DFT results

Calculations on intermetallic LaPdPb (space group P-6m2) with GGA-PBEsol (remark: doubtful) yield a D(E) averaged from about 0.2 eV below to about 0.2 eV above EF of 0.434 states/eV per atom and a mean Fermi speed of 4.836 10⁵ m/s.
With r2SCAN meta-GGA, we obtain for intermetallic Mg5Zr4 (space group I4/mmm) (under biaxial strain of +2% in the (110) plane, other dimensions fixed) a D(E) averaged from about 0.2 eV below to about 0.2 eV above EF of 0.618 states/eV per atom, a strain energy of 7.429 meV per atom and a direction-averaged in-plane stress σip (positive for tension) of 2.529 GPa.
Calculations on HfVS3Te (space group P3m1) (biaxially strained by -3% in the (0001) plane) with TM yield a D(E) averaged from about 0.2 eV below to about 0.2 eV above EF of 0.456 states/eV per atom, a spin polarisation near the Fermi level of 66.70 % and a largest local spin magnetic moment μ_spin of 1.251 Bohr magnetons.
Calculations on the vanadium tungsten selenide VW2Se6 (space group P-31m) with BEEF-vdW (remark: doubtful) yield a D(E) averaged from about 0.2 eV below to about 0.2 eV above EF of 0.345 states/eV per atom.